First-principles data

PtRhAl2 (space group I4/mmm) was studied in vdW-DF2 (remark: without LO-TO splitting), where its highest phonon wavenumber at q = 0 (without LO–TO splitting) equals 284 cm⁻¹.
NaInSeTe (space group R3m) was studied in PBEsol (remark: without LO-TO splitting), where its highest phonon wavenumber at q = 0 (without LO–TO splitting) equals 254 cm⁻¹.
Within PBEsol, orthorhombic ZnSiN2 (space group Pna21) (remark: without LO-TO splitting) is found to have a highest phonon wavenumber at q = 0 (without LO–TO splitting) of 921 cm⁻¹.
ZrTiNi2Ge4 (space group P4mm) (at p = 5 GPa) was studied in MACE-MPA-0 (machine-learned potential) (remark: without LO-TO splitting), where its highest phonon wavenumber at q = 0 (without LO–TO splitting) equals 278 cm⁻¹.
Within r2SCAN, Sr4CoCuAg2N2 (space group I4/mmm) (remark: without LO-TO splitting) is found to have a highest phonon wavenumber at q = 0 (without LO–TO splitting) of 733 cm⁻¹.
Within rev-vdW-DF2, MgBi2O6 (space group P-31m) (remark: without LO-TO splitting) is found to have a highest phonon wavenumber at q = 0 (without LO–TO splitting) of 545 cm⁻¹.
Within r2SCAN, B2PAs (space group Pmc21) (biaxially strained by -1.2% in the (001) plane) (remark: without LO-TO splitting) is found to have a highest phonon wavenumber at q = 0 (without LO–TO splitting) of 794 cm⁻¹.
Within HSE06, 4H-Ag (+2.4% strain along [11-20], no Poisson relaxation) (remark: without LO-TO splitting) is found to have a highest phonon wavenumber at q = 0 (without LO–TO splitting) of 144 cm⁻¹.